Be3Cd4S6Se (space group R3m, No. 160) by PET-OMat-S+D3(BJ) (machine-learned potential) (remark: without LO-TO splitting) => highest zone-center phonon 637 cm-1
Sn3CdPb2S6 (space group C2/m, No. 12), -2% [100] uniaxial strain by PBEsol => longest distance from S to its first shell of neighbours 3.140 Å, mean transverse strain 0.470 %